Simulation summary

Q: What does MS1 give for hexagonal AgHF2 (silver bifluoride) (P63/mmc) (biaxially strained by +2.4% in the (0001) plane, cell otherwise fixed)?
A: The electron effective mass is 0.59 m_e.

Q: What does MS-B86bl give for orthorhombic CaMgSTe (Amm2)?
A: The electron effective mass is 0.25 m_e.

Task: estimate the DFT-PBEsol result for monoclinic PbTl2HgBr4 (C2/m) (under biaxial strain of -1% in the (100) plane).
Answer: electron effective mass 0.29 m_e

Q: What does MVS give for monoclinic Ca5P8 (C2/m) (under biaxial strain of -1% in the (001) plane) (remark: doubtful)?
A: The electron effective mass is 0.48 m_e.